First-principles data

Compound, Space group, Functional, Incompressibility [GPa]
rhombohedral Ti₂LuB₄C, "R3̄m, no. 166", DFT (r2SCAN), 225